[r2SCAN on r2SCAN+rVV10 geometries] clean (0001) surface of α-quartz SiO2, reconstructed into siloxane bridges, O atom (bonded to C and Al, and to Si of the surface) of intact adsorbed AlMe2(OiPr), adsorption density 0.70 nm⁻²: ground-state Bader charge of O = -1.43 e, final-state partial charge on O from Bader analysis, including the charge of the core hole = -0.83 e, increase in the adsorbate's Bader electron population with the core hole (an overestimate of the charge transfer) = 0.13
[r2SCAN meta-GGA] monoclinic zirconium dioxide (P21/c, No. 14), F–Mg complex (F_O–Mg_Zr), O site (3 × Zr, 2.05–2.16 Å), q = -1: net Bader charge of one oxygen atom located 3.7 Å from the centre of the defect = -1.36 e, net Bader charge of one zirconium atom located 4.0 Å from the centre of the defect = 2.64 e
[r2SCAN meta-GGA] monoclinic hafnia, Sr–Ti complex (Sr_Hf–Ti_Hf), in the q = -2 charge state: net Bader charge of one oxygen atom located 0.9 Å from the centre of the defect = -1.18 e, net Bader charge of one oxygen atom located 2.2 Å from the centre of the defect = -1.27 e, net Bader charge of one oxygen atom located 2.4 Å from the centre of the defect = -1.25 e, net Bader charge of one oxygen atom located 2.6 Å from the centre of the defect = -1.34 e, net Bader charge of one hafnium atom located 3.0 Å from the centre of the defect = 2.64 e, 2-atom average of the O net atomic charge (Bader) at 3.1 Å from the defect center = -1.35 e